Within r²SCAN, the strontium erbium iridium silicide SrEr₃Ir₇Si₇ in P4/nmm (remark: 4f moments left out) is found to have a magnetization M of 0.00 μB per atom.
Within r²SCAN, the (011) surface plane of LaAs₃O₉ in C222₁ (remark: perhaps lowered by a distortion) is found to have a surface energy of 0.55 J/m^2.
Within r²SCAN, Cr2P in P21/m is found to have a magnetization M of 0.00 μB per atom.
In₄Mg₂SeS₇ in Cm was studied in r2SCAN+rVV10, where its ρ equals 4.29 g/cm^3, its decomposition energy ΔE_d (compound minus competing phases) equals 10 meV/atom and its cohesive energy per atom equals 3.78 eV/atom.